Computed values

| compound | symmetry | functional | remark | formation energy from the elements [eV/atom] | experiment |
|---|---|---|---|---|---|
| W₄Nb₃ReSn₄ | Amm2 | r²SCAN+rVV10 | - | 0.00 | - |
| SrCuGe₃ | I4mm | PET-OMAD-S (machine-learned potential) | - | -0.39 | - |
| ordered CdS₀.₆Te₀.₄ | Imm2 | DFT-LDA | doubtful: it includes the strain energy of another functional's geometry | -0.50 | - |
| PuPt₅ | R3m | rVV10 | doubtful: it includes the strain energy of another functional's geometry | -0.47 | PuPt5 (phase not stated): formation enthalpy = -265 kJ/mol (298 K, Knudsen effusion mass spectrometry) |
| W₅Mn₃ | P4/mmm | r²SCAN | - | 0.25 | - |
| W₃Ru₂Ni | P4/mmm | MS-B86bl | - | 0.08 | - |
| LiAlSiS4 | I-4 | MS0 | - | -1.15 | - |
| CdSb₂ | P3̄m1 | PET-MAD-S 1.6 (machine-learned potential) | - | 0.04 | - |
| La₃AuO₆ | P2/m | SevenNet-0+D3(BJ) (machine-learned potential) | - | -2.80 | - |
| Pb₂YSbO₆ | Fm3̄m | MACE-MPA-0 (machine-learned potential) | - | -1.99 | - |
| Sb₃Al₅PAs₇ | Pm | rSCAN | doubtful: it includes the strain energy of another functional's geometry | -0.21 | - |
| NbMo2Se2Te4 | P3m1 | r²SCAN | doubtful: it includes the strain energy of another functional's geometry | -0.52 | - |